Computed values

Crystal  Space group  Method  Result
La2Co2O5  Pnma  r2SCAN+U  average Bader charge of La 2.12 e; average Bader charge of Co 1.29 e; average Bader charge of O -1.36 e
TlNiInCl6  P312  r2SCAN+U+rVV10  hole effective mass m_h* in the (001) plane 1.6 m0; c-axis hole effective mass 0.69 m0